| Compound | System | Theory | Remark | Result |
|---|---|---|---|---|
| clean Si(001)-2×1 | band of the antisymmetric Si-H stretch of SiH3 bonded to Ge (2 modes per cell) at the reacting site after the step SiH4(g) → SiH3* + H* (at neighbouring atoms of two dimers in one row (bare Si and bare Ge)), 2.4 nm² cell | rev-vdW-DF2 | the product may have lower forms | ω_harm (intensity-weighted mean) 2153 cm-1 |
| α-cristobalite SiO2(101) with 4.9 single silanols per nm² | band of the Si-O stretch of O bonded to Mo and Si (one mode per cell) at the reacting site after the step O-H* + Mo(NtBu)2(NMe2)2 → O-Mo(NtBu)2(NMe2)* + HNMe2, 1.6 nm² cell | rev-vdW-DF2 | such values missed their lab check in r2SCAN+rVV10; the product may have lower forms | harmonic frequency ω 1042 cm-1 |